DFT results

GW (G₀W₀@PBE) gives Cd2ZnS3 (P3m1) a calculated bandgap of 1.89 eV.
HSE06@PBE gives GeSi2N4 (P2_1/m) (at 5 GPa) a calculated bandgap of 5.45 eV.
HSE06 gives MgCoO2 (Cm) (remark: not the ground state) a calculated bandgap of 2.71 eV.
PBEsol gives Bi2TiAlO6 (P4/mmm) (at 6 GPa) a calculated bandgap of 0.00 eV.
HSE06@PBE predicts that Ga4Cl7 (R-3m) (at 6 GPa) has a calculated bandgap of 3.69 eV.
HSE06 gives MgZnGe2O6 (R3) a calculated bandgap of 4.93 eV.
HSE06 gives a sheet of ScBiSb2Se2Te4 (+3% uniaxial strain along a shortest lattice vector) a calculated bandgap of 1.17 eV.
GW (G₀W₀@PBE) predicts that antifluorite Rb2Se (Fm-3m) (+1.6% biaxial strain in the (110) plane) has a calculated bandgap of 3.19 eV.
HSE06@PBE gives a 2D form of GeInSbTe4 a calculated bandgap of 0.43 eV.
PBE predicts that HfSn3O8 (C2/m) has a calculated bandgap of 1.70 eV.
PBE0@PBE predicts that GaAl2B3N6 (Cm) has a calculated bandgap of 3.60 eV.
PBE gives LuPdIn (P-62m) (+1% biaxial strain in the (0001) plane) a calculated bandgap of 0.00 eV.